* CdZn3W4O16 (P2): DFT (LDA) (remark: doubtful) directionally averaged hole effective mass (harmonic mean) 1.127 m_0